DFT results

WMoO6 (Pmn21), (010) surface
functional: band alignment in G0W0 (on r2SCAN's bands)
electron affinity χ of the lowest-energy surface from G_0W_0: 6.35 eV

GaSi3Se (No. 160)
functional: HSE06+D3
ΔE_f: -0.06 eV atom⁻¹

SrSn2O3 (Ibca)
functional: HSE06 hybrid DFT
calculated band gap: 2.84 eV

Sc5CoGa2 (Pbam), (110) surface
functional: r2SCAN meta-GGA
surface energy γ: 1.38 J/m²

CaAl3BO7 (No. 5)
functional: HSE06 hybrid DFT
ΔE_f: -3.00 eV atom⁻¹

BaMgO2 (No. 152), element: O, temperature: 1200, vacancies: 2
functional: PET-MAD corrected by r2SCAN+U, by classical dynamics
activation energy of oxygen self-diffusion with 2% vacancies on the oxygen sublattice from molecular dynamics with a DFT-corrected interatomic potential: 1.27 eV

HfGa23Al8Sb32 (No. 44)
functional: r2SCAN+rVV10
cell volume per atom: 28.9 Å³/atom

NbGa2 (No. 65)
functional: r2SCAN meta-GGA
theoretical density: 7.98 g/cm3
formation energy with respect to competing phases: 45 meV per atom
cohesive energy E_c: 4.36 eV atom⁻¹
density of states at the Fermi energy: 0.34 per eV per atom